Computed values

Within r2SCAN meta-GGA, MgNi<sub>2</sub>Pt<sub>9</sub> intermetallic (P4/mmm) is found to have a Ni 3d PDOS at E<sub>F</sub> (states/eV/Ni atom) of 1.69 and a Pt 5d PDOS at E<sub>F</sub> (states/eV/Pt atom) of 0.91.